Simulation summary

Co₄Ti₃ (I4/mmm) | BEEF-vdW | lowest optical phonon at the zone centre (negative if imaginary) 102.1 cm⁻¹
fcc argon | r2SCAN+D4+SOC | volume 38 Å³/atom
PdCoSrO₆ (P3̄1m), +2% uniaxial strain along [0001] | PET-OMat-S (machine-learned potential) | volume 14 Å³/atom
Ni₂CoMn (C2/m) | r2SCAN | magnetic moment 1.6 μB/atom
WTiCN (R3m) | r2SCAN | density of states within about 0.2 eV of the Fermi level 0.315 states/eV per atom | mean Fermi velocity 6.533 10⁵ m/s
PdNb₂ (Fmmm) | HISS | bulk modulus 201 GPa
CrBaF₆ (Fm3̄m), spins up-up-down | HSE06 (remark: doubtful: the run may have ended in a false, metastable or unconverged electronic or spin state) | density of states within about 0.4 eV of the Fermi level 0.349 states/eV per atom | spin polarisation near the Fermi level 33.21 % | largest spin moment on one atom 1.708 μB
Ga₄InCu₂ (C2/m) | PET-MAD-S 1.6 (machine-learned potential) | lowest optical phonon at the zone centre (negative if imaginary) 50.37 cm⁻¹
cubic perovskite CaTlF₃ | HSE06 (remark: doubtful: two programs disagree under PBEsol) | density 5.528 g/cm³ | mean distance to the nearest neighbour 2.431 Å | lattice constant a 4.491 Å | mean distance from the Ca site to its 6 nearest neighbours 2.245 Å
Ge2H2Cl4 (P21/c) | LDA | volume 21 Å³/atom
Pb₄As₂O (I4mm) | r2SCAN (remark: without LO-TO splitting) | highest zone-center phonon 313 cm-1
Co₂MgSi (Fm3̄m) | SevenNet-0 (machine-learned potential) | formation energy -0.3 eV/atom